First-principles data

formula	symmetry	method	highest spin magnetic moment among all atomic sites [μ_B]
monoclinic VSeO4	P2_1/c, #14	DFT-r2SCAN	0.701